Calculated properties

1. Mo2Si (I4/mcm, #140): r²SCAN K0 260 GPa
2. Cu2AsPS2 (P31): r²SCAN K0 84 GPa
3. Al2CuNaTe4 (P2_1/m, #11): r²SCAN+rVV10 K0 26 GPa
4. CuSe4Tl (P2_12_12_1, #19): r²SCAN+rVV10 K0 27 GPa